Calculated properties

crystal & symmetry & system & method & remark & result \\
\hline
ScSbS₃ & P2₁/m, #11 & - & BEEF-vdW & - & formation energy per atom -1.14 eV/atom \\
KICl2 & C2/c & - & SG4 & - & theoretical direct band gap 2.435 eV \\
Al₃CuNiPt & P3m1, #156 & neutral Al vacancy (V_Al) (next to 6 Al, 3 Cu, 2 Ni and 3 Pt), supercell of 36 atoms & r2SCAN & - & electronic density of states near the Fermi level (within about 0.4 eV) 0.241 states/eV per atom \\
Pd₂MgSr(112̄0) & R3̄m, #166 & d_slab = 4.5 Å & HSE03 & - & electronic density of states near the Fermi level (within about 0.2 eV) 0.462 states/eV per atom \\
Ag3Zn3Ga2 & C2/m & (010) surface, 6.8 Å film & r2SCAN & - & electronic density of states near the Fermi level (within about 0.2 eV) 0.257 states/eV per atom \\
TaSn₂TiS₈ & - & 2D sheet & r2SCAN+SOC & - & work function Φ 5.82 eV \\
In4N2PSb & Cm & - & r2SCAN & - & average volume per atom 22.1 Å^3/atom \\
AlIn3Se10 & P1 & - & PET-MAD-S 1.6+D3(BJ) (machine-learned potential) & - & formation energy per atom -0.52 eV/atom \\
Cd₅MgTe₆ & P2, #3 & In incorporated on the Cd sublattice (In_Cd) (site 3 of 3), 1/10 substitution & PBEsol & doubtful & energy of substitution 0.72 eV \\
Ni₃MnS₄ & P4̄3m, #215 & Se incorporated on the S sublattice (Se_S), 1/16 substitution & PBEsol & - & electronic density of states near the Fermi level (within about 0.4 eV) 0.577 states/eV per atom \\
Zn₂HgCdTe₄(010) & Cm, #8 & d_slab = 8.8 Å & r2SCAN & - & CBM depth below vacuum 3.66 eV \\
Ga₃ZnY₂ & P3m1, #156 & - & WC & doubtful: it includes the strain energy of another functional's geometry & formation energy per atom -0.65 eV/atom \\